formula, space group, case, method, remark, top zone-centre optical mode [cm⁻¹]
InAl₃AsSb₃, "Cm, #8", "biaxial ε∥ = +1%, (001) plane", SevenNet-0 (machine-learned potential), without LO-TO splitting, 291
CoAl₄, "R3̄m, #166", -, DFT-HSE06, without LO-TO splitting, 353
TaNbN₂, "Pmm2, #25", -, PET-MAD-S 1.6 (machine-learned potential), without LO-TO splitting, 647
CdGa₂SnAs₄, "I4̄2m, #121", -, DFT-PBEsol, without LO-TO splitting, 240
Na₄TlI₅, "Immm, #71", -, DFT-HSE06, without LO-TO splitting, 152
YPdZn, "Cmcm, #63", -, DFT-PBEsol, without LO-TO splitting, 190
BiSO, "I4/mmm, #139", -, DFT-r2SCAN, without LO-TO splitting, 517
Ag₄S₃O₃, "P1, #1", -, DFT-r2SCAN, without LO-TO splitting, 521
TaWS₂Se₂, "P3m1, #156", -, r²SCAN+D3(BJ), without LO-TO splitting, 410
Zr2TeSe6, C2/m, -, r²SCAN+rVV10, without LO-TO splitting, 246
Ca₂Mg₃Al, "R3̄m, #166", -, AM05, without LO-TO splitting, 336
Ta₄Nb₃, "R3̄m, #166", -, DFT-HSE06, without LO-TO splitting, 183